Computed values

Crystal; Symmetry; Case; Functional; Result
PbCdBr2I2; C2/m; +1.12% shear strain between [010] and [001]; PET-OMat-S+D3(BJ) (machine-learned potential); "energy relative to the unstrained cell 0.142 meV/atom; shear stress 0.115 GPa"
LaZnPO; No. 166; -4.5% strain applied along the [112̄0] axis; MACE-MPA-0 (machine-learned potential); "energy relative to the unstrained cell 15.36 meV/atom; uniaxial stress, positive in tension -5.899 GPa"
Sc3BiSeTe5; Cm; -2% biaxial strain in the (100) plane; vdW-DF2; "energy relative to the unstrained cell 6.567 meV/atom; mean in-plane stress, positive in tension -1.536 GPa"
SrTiO₃; No. 11; +1.5% strain applied along the [001] axis; DFT-PBEsol; "energy relative to the unstrained cell 0.685 meV/atom; uniaxial stress, positive in tension 0.927 GPa"
Mg2GaBiO6; R3; -1.5% biaxial strain in the (10-10) plane; DFT-PBEsol; "energy relative to the unstrained cell 4.348 meV/atom; mean in-plane stress, positive in tension -4.265 GPa"
CsRb₂NbSe₃Te; No. 8; uniaxial strain ∥ [010]: +3%, transverse dimensions constant; DFT-r2SCAN; "energy relative to the unstrained cell 2.316 meV/atom; uniaxial stress, positive in tension 0.587 GPa"
Ga₃AlAsSb₃; No. 25; (100) biaxial strain, ε = -2.4%; DFT-r2SCAN; "energy relative to the unstrained cell 12.87 meV/atom; mean in-plane stress, positive in tension -3.216 GPa"
GeSi₆C; No. 160; uniaxial strain ∥ [11̄00]: +2.4%, transverse dimensions constant; HSEsol; "energy relative to the unstrained cell 6.121 meV/atom; uniaxial stress, positive in tension 4.528 GPa"